Simulation summary

Calculations on an O atom (bonded to 1 In, 1 Ga and 1 Zn; to 1 In, 1 Ga and 2 Zn without the defect; 3.45 Å from the defect) at an O vacancy (charge 0; the missing O was bonded to 1 In, 1 Ga and 1 Zn; nearest metals Zn at 1.3 Å, Ga at 2.0 Å, In at 2.4 Å, Ga at 3.2 Å and Ga at 3.5 Å) in a-InGaZnO₄ obtained at a quenching rate of 270 K ps⁻¹ with HSE06 on r²SCAN geometries (remark: such values missed their lab check; a learned potential made the glass) yield a ¹⁷O quadrupole coupling constant (C_Q) of -4.15 MHz.
With HSE06 on r²SCAN geometries, we obtain for an O atom (bonded to 2 In, 1 Ga and 1 Zn; 3.44 Å from the defect) at an O vacancy holding one H (charge +1; as H on metal; the missing O was bonded to 1 In, 1 Ga and 2 Zn; nearest metals Zn at 1.8 Å, Zn at 2.1 Å, In at 2.5 Å, Ga at 2.9 Å and Zn at 3.4 Å) in amorphous indium gallium zinc oxide with an atomic ratio of In:Ga:Zn = 4:2:3 (remark: such values missed their lab check; a learned potential made the glass) a ¹⁷O quadrupole coupling constant (C_Q) of -3.13 MHz.
Calculations on an O atom (bonded to 3 In; 3.70 Å from the defect) at an O vacancy (charge 0; the missing O was bonded to 2 In and 1 Zn; nearest metals In at 1.7 Å, Zn at 1.8 Å, In at 1.9 Å, In at 3.3 Å and Zn at 3.3 Å) in amorphous In-Ga-Zn oxide (In:Ga:Zn = 3:1:1) with HSE06 on r²SCAN geometries (remark: such values missed their lab check; a learned potential made the glass; it may ionize in a larger cell; includes a lasting rearrangement of the glass) yield a ¹⁷O quadrupole coupling constant (C_Q) of -4.56 MHz.
With HSE06 on r²SCAN geometries, we obtain for an O atom (bonded to 3 In and 1 Zn at 1.95 to 2.23 Å) (the higher in coupling of 2 such) in amorphous In-Ga-Zn oxide (In:Ga:Zn = 10:1:1) (defect-free, quenched sample 2) (remark: such values missed their lab check; a learned potential made the glass) a ¹⁷O quadrupole coupling constant (C_Q) of -0.54 MHz.
Calculations on an O atom (bonded to 3 Ga; 3.46 Å from the defect) at an O vacancy (charge 0; the missing O was bonded to 3 Ga; nearest metals Ga at 1.2 Å, Ga at 1.9 Å, Ga at 2.5 Å, Ga at 3.3 Å and Ga at 3.4 Å) in a-Ga₂O₃ with HSE06 on r²SCAN geometries (remark: such values missed their lab check; a learned potential made the glass; includes a lasting rearrangement of the glass) yield a ¹⁷O quadrupole coupling constant (C_Q) of 6.40 MHz.
Calculations on an O atom (bonded to 2 In and 1 Ga; 3.67 Å from the defect) at interstitial H (charge +1; as a hydroxyl; nearest metals Ga at 2.5 Å, In at 2.7 Å, Ga at 2.9 Å, Ga at 3.2 Å and In at 3.2 Å) in amorphous oxide of In and Ga in the atomic ratio 3:1 with DFT-r2SCAN (remark: such values missed their lab check; a learned potential made the glass) yield a ¹⁷O quadrupole coupling constant (C_Q) of 2.81 MHz and a η_Q of 0.82.
With DFT-r2SCAN, we obtain for an O atom (bonded to 1 Ga and 2 Zn; to 1 Ga and 3 Zn without the defect; 2.92 Å from the defect) at an O vacancy holding two H (charge 0; as two H on metals; the missing O was bonded to 2 Ga and 1 Zn; nearest metals Ga at 1.8 Å, Zn at 1.9 Å, Ga at 2.2 Å, Zn at 3.2 Å and Ga at 3.2 Å) in amorphous oxide of Ga and Zn in the atomic ratio 1:1 (remark: such values missed their lab check; a learned potential made the glass) a ¹⁷O quadrupole coupling constant (C_Q) of 5.21 MHz and a η_Q of 0.71.
With LAK on r²SCAN geometries, we obtain for an O atom (bonded to 1 In and 3 Zn; 3.28 Å from the defect) at interstitial H (charge +1; as a hydroxyl; nearest metals Zn at 2.4 Å, Zn at 2.4 Å, Zn at 2.5 Å, Zn at 2.9 Å and Zn at 2.9 Å) in amorphous oxide of In and Zn in the atomic ratio 1:3 (remark: such values missed their lab check; a learned potential made the glass; the sign means little, as η is near 1) a ¹⁷O quadrupole coupling constant (C_Q) of -2.95 MHz.